Calculated properties

Compound, System, Theory, Remark, Substitution energy [eV]
rutile lead(IV) oxide, "Sr-on-Pb substitution, site fraction 1/8", PBEsol, doubtful, -0.29